Computed values

- maxwellite-type NaFe(SO<sub>4</sub>)F: r²SCAN+U volumetric mass density 3.36 g cm⁻³, formation energy with respect to competing phases -19 meV per atom
- tetragonal USbSe (space group P4/nmm): r2SCAN volumetric mass density 9.22 g cm⁻³, formation energy with respect to competing phases -99 meV per atom, cohesive energy per atom 4.73 eV/atom, N(E<sub>F</sub>) 0.60 per eV per atom
- tetragonal Ca<sub>3</sub>N<sub>2</sub> (space group I4/mmm), spin-restricted: r2SCAN volumetric mass density 2.61 g cm⁻³, cohesive energy per atom 3.82 eV/atom, N(E<sub>F</sub>) 0.596 per eV per atom [measured: Ca3N2 (hexagonal): density 2.62 g/cm³]
- RhTeCl (space group C2/m): r²SCAN+rVV10 volumetric mass density 6.33 g cm⁻³, formation energy with respect to competing phases -39 meV per atom, cohesive energy per atom 3.92 eV/atom
- hexagonal NaMgPtSi (space group P6<sub>3</sub>mc): r2SCAN volumetric mass density 5.82 g cm⁻³, cohesive energy per atom 3.80 eV/atom, N(E<sub>F</sub>) 0.28 per eV per atom
- orthorhombic TiVO<sub>4</sub> (space group Cmc2<sub>1</sub>): r²SCAN+rVV10 volumetric mass density 3.88 g cm⁻³, formation energy with respect to competing phases 48 meV per atom, cohesive energy per atom 6.52 eV/atom
- cotunnite-type TaON: r2SCAN volumetric mass density 12.76 g cm⁻³, formation energy with respect to competing phases 259 meV per atom, cohesive energy per atom 7.12 eV/atom
- Mg3SiS4I2 (space group C2): r2SCAN volumetric mass density 2.95 g cm⁻³, cohesive energy per atom 3.60 eV/atom
- orthorhombic CaRu<sub>2</sub>B<sub>2</sub> (space group Fddd): r2SCAN volumetric mass density 6.06 g cm⁻³, cohesive energy per atom 5.81 eV/atom, N(E<sub>F</sub>) 0.506 per eV per atom
- orthorhombic SrMnO<sub>2</sub> (space group Cmc2<sub>1</sub>): r²SCAN+U volumetric mass density 5.02 g cm⁻³, formation energy with respect to competing phases 17 meV per atom
- YbBeSi (space group P63/mmc): PBE volumetric mass density 6.61 g cm⁻³, formation energy with respect to competing phases 1 meV per atom, cohesive energy per atom 3.78 eV/atom, N(E<sub>F</sub>) 1.06 per eV per atom
- hexagonal Sc<sub>5</sub>TiGa<sub>3</sub> (space group P6<sub>3</sub>22): PBE volumetric mass density 4.48 g cm⁻³, formation energy with respect to competing phases 29 meV per atom, cohesive energy per atom 4.20 eV/atom, N(E<sub>F</sub>) 0.98 per eV per atom
- CrReB (space group Ima2): r2SCAN volumetric mass density 13.15 g cm⁻³, formation energy with respect to competing phases 15 meV per atom, cohesive energy per atom 6.01 eV/atom, N(E<sub>F</sub>) 0.78 per eV per atom
- trigonal AlHfTaO<sub>6</sub> (space group P-31c): PBE volumetric mass density 7.96 g cm⁻³, formation energy with respect to competing phases 67 meV per atom, cohesive energy per atom 7.12 eV/atom
- monoclinic RbCuCl<sub>2</sub> (space group C2/m): r²SCAN+rVV10 volumetric mass density 3.37 g cm⁻³, formation energy with respect to competing phases 76 meV per atom, cohesive energy per atom 3.30 eV/atom
- trigonal BaAlSiH (space group P-3m1): r2SCAN volumetric mass density 3.75 g cm⁻³, formation energy with respect to competing phases 15 meV per atom, cohesive energy per atom 3.69 eV/atom
- FeScO3 (space group R3m): r²SCAN+U volumetric mass density 4.37 g cm⁻³, formation energy with respect to competing phases 51 meV per atom
- RbCuCd3S4 (space group R3m): r2SCAN volumetric mass density 4.65 g cm⁻³, formation energy with respect to competing phases 34 meV per atom, cohesive energy per atom 2.99 eV/atom
- HfTi2N3Cl3 (space group P2/c): r²SCAN+rVV10 volumetric mass density 4.45 g cm⁻³, formation energy with respect to competing phases 17 meV per atom, cohesive energy per atom 5.84 eV/atom
- Cs2GeF6 (space group Fm-3m): r2SCAN volumetric mass density 4.15 g cm⁻³, cohesive energy per atom 4.19 eV/atom [measured: density 4.1 g/cm³ (I1_1)]
- rhombohedral NiRhF<sub>6</sub> (space group R-3): r²SCAN+U volumetric mass density 4.81 g cm⁻³, formation energy with respect to competing phases -46 meV per atom
- HgF2 (space group Pnma): r2SCAN volumetric mass density 10.19 g cm⁻³, formation energy with respect to competing phases 9 meV per atom, cohesive energy per atom 2.35 eV/atom [measured: HgF2 (Fm-3m): cohesive energy 2.25 eV per atom (heats of formation)]
- NaOsO3 (space group Fd-3m): r2SCAN volumetric mass density 6.63 g cm⁻³, formation energy with respect to competing phases 65 meV per atom, cohesive energy per atom 4.92 eV/atom
- tetragonal LiClO<sub>4</sub> (space group I-4): r2SCAN volumetric mass density 1.94 g cm⁻³, formation energy with respect to competing phases 73 meV per atom, cohesive energy per atom 3.01 eV/atom [measured: LiClO4 (orthorhombic, Pnma): density 2.428 g/cm³]
- tetragonal Ti<sub>4</sub>MoAl<sub>5</sub> (space group P4/m): r2SCAN volumetric mass density 4.44 g cm⁻³, cohesive energy per atom 4.64 eV/atom, N(E<sub>F</sub>) 0.63 per eV per atom
- orthorhombic AlBO<sub>3</sub> (space group Pna2<sub>1</sub>): r2SCAN volumetric mass density 3.70 g cm⁻³, formation energy with respect to competing phases 54 meV per atom, cohesive energy per atom 6.57 eV/atom
- tetragonal BaMn<sub>2</sub>PuO<sub>6</sub> (space group P4/mmm): r²SCAN+U volumetric mass density 8.22 g cm⁻³, formation energy with respect to competing phases 67 meV per atom, N(E<sub>F</sub>) 0.32 per eV per atom
- cubic TlNbF<sub>6</sub> (space group Fm-3m): r²SCAN+U volumetric mass density 3.26 g cm⁻³
- NiPtSi (space group Pnma), no spin: r2SCAN volumetric mass density 12.39 g cm⁻³, cohesive energy per atom 5.63 eV/atom, N(E<sub>F</sub>) 0.16 per eV per atom
- NiB2 (space group Pmmn): PBE volumetric mass density 5.55 g cm⁻³, formation energy with respect to competing phases 186 meV per atom, cohesive energy per atom 5.73 eV/atom, N(E<sub>F</sub>) 0.35 per eV per atom
- Sr3MnTe4 (space group R-3m): r²SCAN+rVV10 volumetric mass density 5.11 g cm⁻³, formation energy with respect to competing phases 63 meV per atom, cohesive energy per atom 4.02 eV/atom
- monoclinic Mn<sub>2</sub>V<sub>3</sub>O<sub>8</sub> (space group C2/m): r²SCAN+U volumetric mass density 4.55 g cm⁻³, formation energy with respect to competing phases 27 meV per atom